Simulation summary

Task: estimate the BEEF-vdW result for CsRb3Pt2H4 (Amm2).
Answer: average electron effective mass 0.41 m0

Task: estimate the TASK result for Cs3SbS3 (R3m, No. 160).
Answer: average electron effective mass 0.90 m0

Q: What does DFT-LDA give for MgBeGe2P4 (I-4, No. 82)?
A: The average electron effective mass is 0.24 m0.

Task: estimate the GGA-PBEsol result for Ag2Ga2Te3S (C2, No. 5).
Answer: average electron effective mass 0.06 m0